First-principles data

With r2SCAN+rVV10, we obtain for KTaSe₃ (space group P6₃mc, No. 186) a n(K 3p) per atom summed over filled states of 6.0, a band center ε_3p − EF of occupied K states of -14.08 eV, a n(Ta 5d) per atom summed over filled states of 3.7, a n(Se 4p) per atom summed over filled states of 4.6 and a band center ε_4p − EF of occupied Se states of -2.68 eV.

With r2SCAN meta-GGA, we obtain for Sr₂BN₂Cl (space group Pnma, No. 62) a n(B 2p) per atom summed over filled states of 1.5, a VBM-referenced center of mass of the occupied B 2p partial DOS of -2.47 eV, a n(N 2p) per atom summed over filled states of 4.5, a VBM-referenced center of mass of the occupied N 2p partial DOS of -1.77 eV, a n(Cl 3p) per atom summed over filled states of 5.7 and a VBM-referenced center of mass of the occupied Cl 3p partial DOS of -3.74 eV.